Q: What does DD-PBE0 on HSE06 geometries give for the Si–Mg complex (Si_Al–Mg_Al) in alpha-Al2O3 (charge +1, spin 1/2, about C1 symmetry, nucleus: Mg with 6 O at 1.93 to 2.33 Å, part of the defect, 2.33 Å from the atom with the most spin)?
A: The e²qQ/h for ²⁵Mg is 10.1 MHz and the N↑ − N↓ in the atom's Voronoi cell is 0.004 electrons.

Task: estimate the r2SCAN on HSE06 geometries result for the Mg–Mg complex (Mg_Ga–Mg_Ga) in α-GaN (charge -1, spin 1/2, about Cs symmetry, nucleus: Mg with 4 N at 2.00 to 2.14 Å, part of the defect, 2.14 Å from the atom with the most spin).
Answer: e²qQ/h for ²⁵Mg 12.2 MHz and N↑ − N↓ in the atom's Voronoi cell 0.012 electrons

Q: What does r2SCAN on HSE06 geometries give for the O–Mg complex (O_C–Mg_Si) in 4H-SiC (4H polytype, charge +1, spin 1/2, on the hexagonal site of C and the quasi-cubic site of Si, about C1 symmetry, nucleus: Mg with 3 C at 2.05 to 2.16 Å and 1 O at 2.09 Å, part of the defect, 2.16 Å from the atom with the most spin)?
A: The e²qQ/h for ²⁵Mg is -16.3 MHz and the N↑ − N↓ in the atom's Voronoi cell is 0.050 electrons.

Task: estimate the r2SCAN on HSE06 geometries result for a substitutional Co impurity at the Mg site in cubic MgO (magnesium oxide) [Fm-3m, no. 225] (charge 0, spin 3/2, about D2h symmetry, nucleus: Mg with 6 O at 2.09 to 2.10 Å, 4.21 Å from the atom with the most spin, mean of 6 alike).
Answer: e²qQ/h for ²⁵Mg -0.28 MHz and N↑ − N↓ in the atom's Voronoi cell 0.004 electrons